Calculated properties

YScInN3 (Imm2) was studied in DFT (PBEsol), where its hole effective mass m_h* harmonically averaged over directions equals 0.626 m₀.
Within PBEsol+D3(BJ), AlInGa4As6 (Cm) is found to have a hole effective mass m_h* harmonically averaged over directions of 0.088 m₀.
Sn2SiGeO8 (P1) was studied in DFT-LDA (remark: doubtful), where its hole effective mass m_h* harmonically averaged over directions equals 4.493 m₀.
Sr2HfSnO6 (I4/m) was studied in DFT (PBE) (remark: doubtful), where its hole effective mass m_h* harmonically averaged over directions equals 2.196 m₀.